| crystal | symmetry | functional | remark | energy of mixing from MgFe2O3 and CaFe2O3 in the Immm structure [meV/atom] |
|---|---|---|---|---|
| Fe4MgCaO6 | C2/m, no. 12 | PBEsol+SOC | doubtful: the cell and its end members may not have kept one structure | 5.072 |